DFT results

Calculations on a complex of the fluorine interstitial and the hydrogen interstitial (Fᵢ–Hᵢ) in m-HfO₂ (net spin 0 μB at charge 0 and 1 μB at charge -1) with HSE06 (remark: one charge is never the lowest (negative U); from an extrapolated curve; such values missed their lab check) yield a structural relaxation energy of the q = -1 state from the atomic positions of the q = 0 state of 0.87 eV and a mean number of phonons emitted (Huang–Rhys factor) on relaxing in charge state -1 from the charge 0 geometry of 25.

Calculations on the reaction [C6H17N2Si]* + Ru(cymene)(chd) → [C6H17N2Si]Ru(cymene)* + chd (Ru(cymene)(chd) = (1,3-cyclohexadiene)(p-cymene)ruthenium) at a full inhibitor layer of bis(dimethylamino)dimethylsilane (bound by SiMe2(NMe2)2 → SiC6H17N2* + ½ H2; 1.9 per nm²) on bare Ru(0001) (1.57 nm² cell, gas at 10 Pa) with transition-state theory on rev-vdW-DF2//r2SCAN+rVV10 (remark: not checked against measurements; no saddle was found; the products lie above the transition state; with estimated vibrations) yield a log₁₀ of the net reaction rate per surface site (s⁻¹) at 150 °C, side reactions ignored of -31.5, a log₁₀ of the net reaction rate per surface site (s⁻¹) at 250 °C, side reactions ignored of -25.5 and a log₁₀ of the net reaction rate per surface site (s⁻¹) at 350 °C, side reactions ignored of -21.4.

With B2GP-PLYP-D3(BJ)//ωB97X-D3(BJ), we obtain for gaseous InMe2(NH2) (name: amidodimethylindium) (remark: not checked against measurements) a vertical ionisation energy (VIE) of 8.74 eV, an adiabatic ionization potential of 7.99 eV, an adiabatic electron affinity of 0.17 eV and a VDE of the anion of 0.87 eV.

Calculations on gaseous InHCl2 (name: dichlorohydridoindium) with CCSD(T)//ωB97X-D3(BJ) (remark: not checked against measurements) yield a vertical ionisation energy (VIE) of 11.41 eV, an adiabatic ionization potential of 10.62 eV, a VEA of 0.44 eV, an adiabatic electron affinity of 1.70 eV and a VDE of the anion of 2.74 eV.

With RPBE on rescaled r2SCAN geometries, we obtain for a free-standing (100) slab, 0.23 nm thick, of cubic ZrN (Fm3̄m, No. 225) (1 atomic layer) (remark: a slightly lower magnetic state may exist) a Fermi-level DOS per atom of 0.920 states/(eV atom).

With ωB97X-D3(BJ), we obtain for gaseous RuHCl2 (name: dichlorohydridoruthenium) a net Hirshfeld charge on the Ru atom of 0.49 e, a net Hirshfeld charge on the H atom of -0.03 e, a Hirshfeld (stockholder) charge of each Cl atom of -0.23 e, a Ru Hirshfeld spin population of 2.52, a H Hirshfeld spin population of -0.02 and an unpaired spin population on each chlorine from Hirshfeld analysis of 0.25.

With PBEsol on HSE06 geometries, we obtain for silicon-site manganese (Mn(Si)) in β-Si₃N₄ (charge +1, spin 1, about Cs symmetry, nucleus: Mn with 4 N at 1.74 to 1.78 Å, part of the defect and with the most spin) (remark: transition-metal guests' couplings missed their lab check; the orbital term is left out, and may be large) an isotropic part of the manganese-55 hyperfine interaction of -84.4 MHz and a ⁵⁵Mn dipolar HFC constant (A∥ − A_iso)/2 of -31.4 MHz.

Calculations on a 3-atom Ta cluster on Cu(100) (lowest form found, unreacted with the surface) with r2SCAN+rVV10 (remark: this method missed its lab check) yield an island binding energy per atom with respect to well-separated adatoms (> 0 if bound) of 1.53 eV, a dissociation energy for loss of one atom as an isolated adatom of 2.44 eV, an E_form per atom (vs. bulk metal) of 2.17 eV and an average binding energy per atom of the supported cluster, free-atom reference (positive = bound) of 6.13 eV.